At the GGA-PBE level, TaVC2 (R-3m) shows a ρ_calc of 10.44 g cm⁻³, an average nearest-neighbour interatomic distance of 2.150 Å, an a-axis lattice constant of 3.078 Å, a lattice constant c of 14.88 Å and a mean bond length between the V site and its 6 nearest neighbours of 2.133 Å.
According to GGA-PBEsol, Nb (Im-3m) (+1.5% biaxial strain in the (001) plane) has a ρ_calc of 8.715 g cm⁻³, an average nearest-neighbour interatomic distance of 2.844 Å, a minimum distance from Nb to its nearest neighbors of 2.844 Å, a longest Nb bond length in the first coordination shell of 2.844 Å and a strain perpendicular to the (001) plane of -1.721 %. Measurements on unstrained Nb (bcc, Im-3m) find a density of 8.58 g/cm³ (293 K, X-ray diffraction).